{"formula": "Sb₄TeSe₅", "sg": "No. 8", "xc": "r2SCAN+rVV10", "net spin moment [Bohr magnetons per atom]": 0.00}
{"formula": "LiGeSeS(111) surface", "sg": "No. 2", "case": "against: water", "xc": "band alignment in G0W0 (on r2SCAN's bands)", "G0W0 ionization potential [eV]": 6.13, "E_vac − E_CBM (G_0W_0) [eV]": 3.22, "G0W0 driving force for photocatalytic hydrogen evolution at pH 7 [eV]": 0.80, "G0W0 driving force for oxygen evolution at pH 7 [eV]": 0.87, "lower of the G0W0 driving forces for HER and OER on the most stable facet at pH 7 [eV]": 0.80}
{"formula": "BiInTeO₆", "sg": "No. 163", "xc": "r²SCAN", "net spin moment [Bohr magnetons per atom]": 0.00}
{"formula": "Ge₂WN₄", "sg": "No. 194", "xc": "r2SCAN+rVV10", "calculated density [g/cc]": 8.15, "energy relative to competing phases [meV/atom]": -58, "atomisation energy per atom [eV/atom]": 5.50}
{"formula": "potassium tantalum tungsten sulfide KTaW₆S₁₄", "sg": "No. 174", "xc": "HSE", "calculated band-gap energy [eV]": 2.22}
{"formula": "titanium aluminum telluride Ti₄Al₂Te", "sg": "No. 129", "xc": "r²SCAN", "calculated density [g/cc]": 5.11, "energy relative to competing phases [meV/atom]": 41, "atomisation energy per atom [eV/atom]": 4.51, "N(E_F) [per eV per atom]": 0.65}
{"formula": "Ca3Sc2Sn3", "sg": "P63/mcm", "case": "(11-22) surface", "xc": "r²SCAN", "work function Φ [eV]": 3.49}
{"formula": "WMoNi2P4", "sg": "P-6m2", "xc": "r²SCAN", "calculated density [g/cc]": 8.07, "energy relative to competing phases [meV/atom]": 0, "atomisation energy per atom [eV/atom]": 5.12, "N(E_F) [per eV per atom]": 0.25}
{"formula": "bismuth rhodium telluride BiRh₂Te₃", "sg": "No. 7", "case": "(010) slab", "xc": "RPBE", "remark": "on (010), nearest to Rh", "RPBE dissociative adsorption energy of CH₄ (adjacent fragments) [eV]": 1.73}
{"formula": "Si₂O₃S₂", "sg": "No. 15", "xc": "r²SCAN", "formation energy from the elements [eV/atom]": -2.01}
{"formula": "Ti7In2Ga2B8", "sg": "Pmn21", "xc": "GGA-PBEsol", "K_0 [GPa]": 163}
{"formula": "ruthenium osmium telluride RuOsTe₄", "sg": "No. 10", "xc": "r2SCAN+rVV10", "formation energy from the elements [eV/atom]": -0.28}